Simulation summary

r2SCAN+rVV10 predicts that a nanosheet of FeGeOSe (space group Pca2₁, orthorhombic) (1L) (remark: not the ground state) has a formation enthalpy of -0.6 eV atom⁻¹.

LDA predicts that LaO₆Ru₂Sc (space group R3, rhombohedral) (remark: doubtful: it includes the strain energy of another functional's geometry) has a formation enthalpy of -2.4 eV atom⁻¹.

LDA gives AlGaS₃ (space group Cc, monoclinic) (remark: doubtful: it includes the strain energy of another functional's geometry) a formation enthalpy of -1.0 eV atom⁻¹.

r²SCAN gives Fe₃MnNi₃ (space group R3m, rhombohedral) a formation enthalpy of 0.1 eV atom⁻¹.